Calculated properties

[PET-OMat-S+D3(BJ) (machine-learned potential)] triclinic Co3IrSb4P4 (P1): atomic volume = 16.6 A^3/atom
[r2SCAN meta-GGA] monoclinic In3AlAs2Sb2 (C2), Si replacing Al, 1 of 5 replaced (remark: doubtful): ΔE_sub = 1.42 eV
[TASK] tetragonal K2CdSnS4 (001) surface (I-42m), 16.8 Å thick: conduction band minimum below the vacuum level = 4.78 eV
[DFT (PBEsol)] Ti8Nb (I4/mmm): density of electronic states g(E) within roughly 0.2 eV on either side of the Fermi level = 1.603 states/eV per atom, VRH shear modulus G = 28.46 GPa, Hill-averaged Young's modulus = 79.21 GPa, second-order elastic constant C11 = 171.4 GPa, second-order elastic constant C12 = 79.71 GPa, second-order elastic constant C13 = 116.0 GPa